Formula  Symmetry  Functional  Mixing energy relative to CdHg3Se4 and CdHg3S4 in the P-43m structure [meV/atom]
ordered Cd0.25Hg0.75Se0.25S0.75  R3m  PBEsol  3.886
ordered Cd0.25Hg0.75Se0.75S0.25  R3m  PBEsol  3.611